Task: estimate the rev-vdW-DF2 result for the band of the B-O stretch of O bonded to B and Hf (mixed with the B-O stretch of O bonded to B and Si; one mode per cell) at the reacting site after the step B-O-H* + Hf(NMe2)4 → B-O-Hf(NMe2)3* + HNMe2 (earlier: BCl3 binds at O-H and loses Cl as HCl, then H2O replaces the grafted group's Cl with OH, releasing HCl (twice)) on α-cristobalite SiO2(101) surface with 4.9 single silanol groups per nm² (cell area 1.6 nm²) (remark: the product may have lower forms).
Answer: ⟨d⟩ of the stretching bonds 1.356 Å

Q: What does rev-vdW-DF2 give for the band of the Si-H stretch of SiH bonded to three Si (2 modes per cell) at the reacting site after the step PH3(g) → PH2* + H* (at two bonded surface atoms (bare Ge and bare Ge)) on Si(110) with adsorbed H covering the rest of the surface (cell area 1.3 nm²) (remark: the product may have lower forms)?
A: The ⟨d⟩ of the stretching bonds is 1.504 Å.